First-principles data

## Co1 Li1 Ni2 (Fm-3m)
r2SCAN meta-GGA results
magnetic moment per atom: 0.78 μ_B/atom

## Al1 Hg1 Sc1 (P6_3/mmc)
r2SCAN meta-GGA results
remark: the magnetic order is undecided
magnetic moment per atom: 0.00 μ_B/atom

## Mg1 Sb1 Te1 (Cm)
r2SCAN+rVV10 results
magnetic moment per atom: 0.00 μ_B/atom

## As1 Mn4 Ni2 (P4/mmm)
r2SCAN meta-GGA results
magnetic moment per atom: 0.00 μ_B/atom

## Bi3 O7 W1 (P1)
r2SCAN+U results
remark: the magnetic order is undecided
magnetic moment per atom: 0.09 μ_B/atom

## Nb1 O1 Sc1 Se3 (R-3m)
r2SCAN+rVV10 results
magnetic moment per atom: 0.00 μ_B/atom

## ordered Sn0.25Si0.75 (P2/m)
r2SCAN meta-GGA results
magnetic moment per atom: 0.00 μ_B/atom

## C1 Mo1 V1 (R-3m)
r2SCAN meta-GGA results
magnetic moment per atom: 0.00 μ_B/atom

## NiFe2O4 (Cm)
r2SCAN+U results
magnetic moment per atom: 0.00 μ_B/atom
experimental value: NiFe2O4 (spinel, Fd-3m): saturation moment per atom = 0.329 μB (low temperature)

## Ir2 Pt1 Ru1 W1 (P2_1/m)
r2SCAN meta-GGA results
remark: the magnetic order is undecided
magnetic moment per atom: 0.00 μ_B/atom

## Co1 Fe14 Ga1 Ge4 (I-4)
r2SCAN meta-GGA results
magnetic moment per atom: 1.84 μ_B/atom

## At2 Ge1 (P-3m1)
vdW-DF-cx results
magnetic moment per atom: 0.00 μ_B/atom

## Na1 Si2 W1 (I4/mmm)
r2SCAN meta-GGA results
magnetic moment per atom: 0.00 μ_B/atom

## Sn2 V2 Zn1 (I4/mmm)
r2SCAN meta-GGA results
magnetic moment per atom: 0.00 μ_B/atom

## Al1 Be3 Ni8 Si4 (R3)
r2SCAN meta-GGA results
magnetic moment per atom: 0.00 μ_B/atom

## Mg1 Mn2 P4 Rh2 (P2_1/m)
r2SCAN+rVV10 results
magnetic moment per atom: 0.34 μ_B/atom